triclinic Li2AgC2O6 (P-1, triclinic) / r2SCAN / electric field gradient Vzz at Li: 0.074 ×10²¹ V/m² / asymmetry parameter of the electric field gradient at Li: 0.98 / Li quadrupolar coupling magnitude: 0.072 MHz / highest pure quadrupole resonance frequency of lithium: 0.041 MHz / electric field gradient Vzz at Ag: -5.62 ×10²¹ V/m² / asymmetry parameter of the electric field gradient at Ag: 0.23